Computed values

Within SG4, Rh2Si (#62) is found to have a density of states within about 0.4 eV of the Fermi level of 0.677 states/eV per atom.
Ca3PbCu4As4F4 (#107) was studied in DFT-HSE06, where its volume equals 17 Å³ per atom.